Computed values

Q: What does HSE give for Sr3Al2O6 (space group I4/mmm) ((100)-plane biaxial strain: +1.2%)?
A: The calculated E_g is 3.52 eV.
Experimentally, unstrained Sr3Al2O6 (Pa-3) has a band gap of 6.3 eV.